{"compound": "Bi2 Ir1 Zr4", "space_group": "I4/mcm", "method": "r²SCAN", "E_form [eV/atom]": -0.6}